[r2SCAN ΔSCF on r2SCAN+rVV10 geometries] α-cristobalite SiO₂(101) surface with 4.9 single silanol groups per nm², C atom (in C5H7NiO2; bonded to 3 H and C; one of 2 alike) of the adsorbed product of the step O-H* + Ni(acac)2 → O-Ni(acac)* + Hacac, 0.61 nm⁻² coverage (remark: not checked against measurements; the product may have lower forms): core-level C 1s binding-energy shift (relative to C bonded to 3 H and C in gaseous Ni(acac)2) = 0.24 eV, initial-state part of the C 1s shift (relative to C bonded to 3 H and C in gaseous Ni(acac)2) = 0.71 eV, final-state (screening) part of the C 1s shift (relative to C bonded to 3 H and C in gaseous Ni(acac)2) = -0.47 eV
[PBEsol ΔSCF on r2SCAN+rVV10 geometries] amorphous HfO₂ surface at a coverage of 6.7 OH per nm², C atom (bonded to 3 H and N) of intact adsorbed HNEtMe, 0.84 nm⁻² coverage (remark: not checked against measurements; one small patch, and a learned potential made the glass): core-level C 1s binding-energy shift (relative to C bonded to 3 H and N in gaseous HNEtMe) = -0.98 eV